DFT results

At the r²SCAN molecular dynamics level, one impact of a neutral 15 eV Ar atom on rearranged form of amorphous SiO2 with F (incident along the normal, on a line that passes 0.56 Å from F 1.4 Å below the top and 0.92 Å from Si 2.3 Å below the top, slab at 0 K) (remark: the total energy wasn't well conserved; one trajectory, not a mean; a learned potential made the glass) shows a max. recoil energy (target O atoms) of 3.38 eV, a max. recoil energy (target Si atoms) of 0.93 eV and a max. recoil energy (target F atoms) of 8.81 eV.